First-principles data

Formula & Space group & Theory & Width of the energy range where the principal components of Re ε differ in sign [eV] & avg. Im ε$_{inter}$ for λ from 800 to 2500 nm \\
\hline
Ca$_3$IrAg & Fmmm, #69 & r2SCAN meta-GGA & 0.00 & 31 \\
BaIr$_3$Sn$_2$ & P6/mmm, #191 & r2SCAN meta-GGA & 0.00 & 36 \\
La$_2$PtCu$_3$Ga$_4$ & P$\bar{4}$m2, #115 & r2SCAN meta-GGA & 0.00 & 38 \\
Ti$_6$RhTe$_2$ & P$\bar{6}$2m, #189 & r2SCAN meta-GGA & 0.00 & 42 \\
Al$_2$Ti$_5$N$_3$ & R$\bar{3}$m, #166 & r2SCAN meta-GGA & 0.00 & 35 \\
CaCu5-type SrPt$_5$ & - & r2SCAN meta-GGA & 0.00 & 51 \\
Pd$_2$AuSn$_4$ & R$\bar{3}$m, #166 & r2SCAN meta-GGA & 0.00 & 38 \\
SrCaLa2S4 & P2/m & r²SCAN+rVV10 & 0.00 & 3.3 \\
YSc$_2$MgPt$_2$ & P$\bar{3}$m1, #164 & r2SCAN meta-GGA & 0.00 & 34 \\
Y$_2$RuAg$_2$ & I4/mmm, #139 & r2SCAN meta-GGA & 0.00 & 42 \\
Ba$_2$In$_2$Sn$_5$ & P4/mmm, #123 & r2SCAN meta-GGA & 0.00 & 49 \\
ScNiAl$_3$ & P2$_1$/m, #11 & r2SCAN meta-GGA & 0.00 & 29 \\
NiCu$_2$Zn & I$\bar{4}$m2, #119 & r2SCAN meta-GGA & 0.00 & 23 \\
NbVPd & P$\bar{1}$, #2 & r2SCAN meta-GGA & 0.00 & 57 \\
YCuAu & Cmcm, #63 & r2SCAN meta-GGA & 0.00 & 32 \\
Ca$_3$Pt$_2$Ag & P4/mmm, #123 & r2SCAN meta-GGA & 0.00 & 26 \\